DFT-r2SCAN predicts that Sn8Cd3Be4ReP16 (I-4) has a density of 4.68 g/cm³, an energy above competing phases of 106 meV/atom, a cohesive energy of 3.47 eV/atom and a states at Fermi level of 0.23 per eV per atom. DFT-PBEsol gives PbBe8Si8Sb15 (C2) a density of 4.99 g/cm³, an energy above competing phases of 126 meV/atom and a states at Fermi level of 0.13 per eV per atom. r2SCAN+U+rVV10 gives CrZr2O6 (P-1) a density of 6.36 g/cm³ and an energy above competing phases of 161 meV/atom. HSEsol gives InTe (I4/mcm) a density of 6.45 g/cm³ and an energy above competing phases of 71 meV/atom. When it is measured, the density is 6.29 g/cm³ (tetragonal). r2SCAN+rVV10 gives rock-salt HgSe (Fm-3m) (no spin) a density of 10.02 g/cm³, a cohesive energy of 1.86 eV/atom and a states at Fermi level of 0.57 per eV per atom. As measured, HgSe (F-43m) has a density of 8.26 g/cm³ (298 K) and a cohesive energy of 1.82 eV per atom (298 K). r2SCAN+rVV10 predicts that orthorhombic CaHfO3 (Pnma) has a density of 7.03 g/cm³, an energy above competing phases of -38 meV/atom and a cohesive energy of 7.20 eV/atom. DFT-r2SCAN gives ZnTi4Ge7 (I-4m2) a density of 6.67 g/cm³, an energy above competing phases of 31 meV/atom, a cohesive energy of 4.36 eV/atom and a states at Fermi level of 0.37 per eV per atom. r2SCAN+rVV10 predicts that In2PdSr (Cmcm) has a density of 7.27 g/cm³, an energy above competing phases of -32 meV/atom, a cohesive energy of 3.62 eV/atom and a states at Fermi level of 0.37 per eV per atom. DFT-r2SCAN predicts that BaSi2O2N2 (Pbcn) has a density of 4.53 g/cm³, an energy above competing phases of -5 meV/atom and a cohesive energy of 6.09 eV/atom. HSEsol predicts that Rb16K7TlRh8Cl48 (P-3m1) has a density of 2.81 g/cm³ and an energy above competing phases of 5 meV/atom. r2SCAN0 predicts that SnHf5Sr24O36 (P-3) has a density of 6.02 g/cm³ and an energy above competing phases of 63 meV/atom. DFT-PBEsol predicts that WSn7O16 (Immm) has a density of 7.17 g/cm³, an energy above competing phases of 45 meV/atom and a states at Fermi level of 0.14 per eV per atom. r2SCAN+rVV10 predicts that LiRhAl2 (Fm-3m) has a density of 5.08 g/cm³, an energy above competing phases of -26 meV/atom, a cohesive energy of 4.46 eV/atom and a states at Fermi level of 0.35 per eV per atom. DFT-PBEsol gives Al2Mo3Si4 (C2) a density of 6.08 g/cm³, an energy above competing phases of 0 meV/atom and a states at Fermi level of 0.56 per eV per atom. DFT-r2SCAN predicts that IrSc2O6 (P4_2/mnm) has a density of 5.98 g/cm³, an energy above competing phases of 47 meV/atom and a cohesive energy of 6.00 eV/atom. r2SCAN+rVV10 predicts that Na24Er7ScBr48 (P-1) has a density of 4.13 g/cm³ and an energy above competing phases of 8 meV/atom.